With DFT-HSE06, we obtain for BaSr3Ni2H8 (space group Amm2) an energy of mixing ΔE_mix (reference states: Sr2NiH4 and Ba2NiH4, both in space group I4/mmm) of 6.900 meV/atom.